ωB97M-V/C-PCM//B3LYP-D4 run on Si-N bond-breaking reaction in wet etching of silicon nitride by aqueous HF plus H3O⁺ (cluster model Si(NH2)F2-NH2), 3 additional explicit water molecules, 1 M preassociated etchant, associative pathway (remark: this method missed its lab check; in ωB97M-V/SMD it lies below a neighboring minimum, so is no barrier from that side) finished: G_rel of the Si–F bond-forming, H-transfer transition state TS1 (25 °C, zero at separated reactants) = 8.9 kJ mol⁻¹, TS2 free energy referenced to the free reactants (H-transfer step, T = 25 °C) = -66.7 kJ mol⁻¹, ΔG‡ of TS4 (H transfer) measured from the separated reactants at 25 °C = -131.2 kJ mol⁻¹